Calculated properties

Within binary-encounter-Bethe (BEB) theory on G0W0 levels//ωB97X-D3(BJ), gaseous CF3OO (name: trifluoromethylperoxyl radical) (remark: not checked against measurements) is found to have a total ionization cross section at an incident electron energy of 200 eV of 7.08 Å², a total ionization cross section at an incident electron energy of 500 eV of 4.73 Å² and a total ionization cross section at an incident electron energy of 1000 eV of 3.03 Å².

gaseous SnMeF3 (name: trifluoro(methyl)tin) was studied in binary-encounter-Bethe (BEB) theory on G0W0 levels//ωB97X-D3(BJ) (remark: not checked against measurements), where its total ionization cross section at an incident electron energy of 200 eV equals 8.14 Å², its total ionization cross section at an incident electron energy of 500 eV equals 5.17 Å² and its total ionization cross section at an incident electron energy of 1000 eV equals 3.23 Å².

Within binary-encounter-Bethe (BEB) theory on G0W0 levels//ωB97X-D3(BJ), gaseous SO2F (name: fluorodioxosulfur) (remark: not checked against measurements) is found to have a total ionization cross section at an incident electron energy of 200 eV of 5.78 Å², a total ionization cross section at an incident electron energy of 500 eV of 3.70 Å² and a total ionization cross section at an incident electron energy of 1000 eV of 2.33 Å².

gaseous TiF(OH)3 (name: fluorotrihydroxotitanium) was studied in binary-encounter-Bethe (BEB) theory on G0W0 levels//ωB97X-D3(BJ) (remark: not checked against measurements), where its total ionization cross section at an incident electron energy of 200 eV equals 9.39 Å², its total ionization cross section at an incident electron energy of 500 eV equals 5.98 Å² and its total ionization cross section at an incident electron energy of 1000 eV equals 3.75 Å².